Calculated properties

We ran r2SCAN+rVV10 on Hf2MoO7 (P-1) and found that its density is 7.70 g/cm³, its energy above competing phases is 83 meV/atom and its cohesive energy is 7.01 eV/atom.
We ran r2SCAN+rVV10 on indium(II) selenide (I4/mcm) and found that its formation energy is -0.6 eV/atom. Experiment gives InSe (phase not stated) a formation enthalpy of -28 kcal/mol (298 K).
We ran r2SCAN+rVV10 on B2O2S (R-3c) and found that its formation energy is -1.8 eV/atom.
When tungsten molybdenum nitride (W12Mo13N36) (P3) (ISPIN = 1) is calculated with DFT (r2SCAN), the volume is 11 Å³/atom.